| Crystal | Functional | Work of separation [J/m²] | Shortest distance across [Å] | Contact potential [eV] |
|---|---|---|---|---|
| cubic SrTl(110) covered by hexagonal Zr5Al3C(10-10) | r2SCAN+rVV10 | 1.80 | 2.81 | 1.39 |